{"formula": "Ga₅In₃P₂Sb₆", "sg": "No. 25", "xc": "r2SCAN", "lattice parameter a [Å]": 4.318, "unit-cell parameter b [Å]": 4.330, "lattice parameter c [Å]": 24.58}
{"formula": "IrCo", "sg": "R3m", "xc": "PBEsol", "remark": "not the ground state", "formation energy per atom [eV/atom]": 0.07}
{"formula": "Sc₂Se(101̄0) slab", "sg": "No. 194", "case": "9.2 Å film", "xc": "r2SCAN", "mean nearest-neighbour distance [Å]": 2.680, "vertical distance between the film's topmost and bottommost nuclei [Å]": 8.069, "shortest nearest-neighbor distance [Å]": 2.606}
{"formula": "NiHfGe(101̄0) slab", "sg": "No. 186", "case": "3.5 Å film", "xc": "r2SCAN", "workfunction [eV]": 4.69}
{"formula": "Pd3AgTe", "sg": "P21/m", "case": "(010) surface, 4.7 Å film", "xc": "r²SCAN+SOC", "calculated energy band gap [eV]": 0.00}
{"formula": "In₂ZnPd₃", "sg": "No. 123", "case": "Pt_Pd (next to 4 In, 6 Pd and 4 Zn), 1 in 12", "xc": "PBEsol", "ΔE_sub [eV]": 0.11}
{"formula": "thallium hexafluorogermanate(112̄0) slab", "sg": "No. 164", "case": "11.6 Å film", "xc": "LDA", "ionization energy [eV]": 7.86}
{"formula": "YSi3", "sg": "I4/mmm", "case": "As substituting for Si (site 2 of 2), 1 in 24", "xc": "r2SCAN", "electronic density of states near the Fermi level (within about 0.4 eV) [states/eV per atom]": 0.342}
{"formula": "Co₂RbSe₂(101) slab", "sg": "No. 139", "case": "11.0 Å film", "xc": "PBEsol", "electronic density of states near the Fermi level (within about 0.2 eV) [states/eV per atom]": 0.848, "spin polarisation near the Fermi level [%]": 33.71, "max. atomic spin moment ms [Bohr magnetons]": 0.791}
{"formula": "BaScCuSe3", "sg": "P21/m", "case": "Sb substituting for Se (next to 1 Cu and 2 Sc), 1 in 12", "xc": "PBEsol", "ΔE_sub [eV]": 2.71}
{"formula": "CaHSBr", "sg": "No. 186", "case": "Cl_Br, 1 in 18", "xc": "r²SCAN+D4", "calculated widest band gap in the vicinity of the Fermi level [eV]": 4.594, "calculated HOMO-LUMO energy gap ΔEHL [eV]": 4.594}
{"formula": "ZnAgPt₂Sc₄(112̄0) slab", "sg": "No. 166", "case": "7.0 Å film", "xc": "SevenNet-0 (machine-learned potential)", "surface energy γ [J/m²]": 0.95}
{"formula": "D019 InTi₃(101̄0) slab", "case": "10.1 Å film", "xc": "PBEsol", "workfunction [eV]": 4.21}
{"formula": "FeMn₃B₄", "sg": "No. 6", "xc": "MACE-MPA-0 (machine-learned potential)", "formation energy per atom [eV/atom]": -0.50}
{"formula": "Mo₂Ti", "sg": "No. 139", "xc": "r2SCAN", "average volume per atom [Å^3/atom]": 15.7}
{"formula": "NiMoSi(100) slab", "sg": "No. 62", "case": "8.9 Å film", "xc": "r2SCAN", "mean nearest-neighbour distance [Å]": 2.340, "vertical distance between the film's topmost and bottommost nuclei [Å]": 8.580, "shortest nearest-neighbor distance [Å]": 2.192}
{"formula": "CrMo₇N₈", "sg": "No. 156", "case": "Bi_Mo (site 3 of 3), 1 in 14", "xc": "HSE06", "remark": "doubtful: it includes the strain energy of another functional's geometry", "ΔE_sub [eV]": 5.05}
{"formula": "ZrAu6Ag", "sg": "C2/m", "case": "neutral Au vacancy (next to 1 Ag, 8 Au and 3 Zr), 32-atom cell", "xc": "HSE06", "electronic density of states near the Fermi level (within about 0.4 eV) [states/eV per atom]": 0.336}
{"formula": "AlIrRuMo₅", "sg": "No. 25", "xc": "HISS", "electronic density of states near the Fermi level (within about 0.4 eV) [states/eV per atom]": 0.388}
{"formula": "In3Al2N4As", "sg": "R3m", "xc": "PBEsol", "electronic density of states near the Fermi level (within about 0.2 eV) [states/eV per atom]": 0.054, "polycrystalline shear modulus in the Voigt-Reuss-Hill approximation [GPa]": 42.88, "Young's modulus (Voigt–Reuss–Hill average) [GPa]": 115.2, "c11 [GPa]": 184.6, "c12 [GPa]": 93.78, "c13 [GPa]": 78.09}
{"formula": "SnPtS3Te", "sg": "P3m1", "case": "N substituting for S (site 2 of 3), 1 in 12", "xc": "r²SCAN+rVV10", "lattice parameter a [Å]": 3.649, "lattice parameter c [Å]": 11.52, "average distance from the impurity site to the 3 nearest atoms [Å]": 2.182, "relative change in mean atomic volume [%]": -3.649}
{"formula": "V₂Ta₃C₅(100) slab", "sg": "No. 12", "case": "13.3 Å film", "xc": "r2SCAN", "workfunction [eV]": 4.24}
{"formula": "ilmenite-type calcium stannate", "case": "Ga_Sn, 25% Ga", "xc": "r2SCAN", "total magnetic moment per cell [Bohr magnetons]": 1, "max. atomic spin moment ms [Bohr magnetons]": 0.179}
{"formula": "Mg2NiAu4", "sg": "I4/mmm", "xc": "PBEsol", "electronic density of states near the Fermi level (within about 0.4 eV) [states/eV per atom]": 0.317}